Computed values

Within r2SCAN, Si at the bcc Mo Σ13 (510)[001] symmetric tilt boundary (Γ = 1/0.76 atoms/nm²) (remark: only its sign was checked against measurements) is found to have a Rice-Wang change in work of separation per solute atom, solute at its most stable site on either fracture surface (negative if embrittling) of -0.75 eV and an areal change in separation energy caused by the solute, for the most favorable site on either fracture surface of -0.16 J m-2.
the Bi-doped Σ17(410)[001] symmetric tilt grain boundary in fcc Cu (Γ = 1/0.79 atoms/nm²) was studied in PBEsol (remark: only its sign in r2SCAN was checked against measurements), where its Rice-Wang change in work of separation per solute atom, solute at its most stable site on either fracture surface (negative if embrittling) equals -1.32 eV.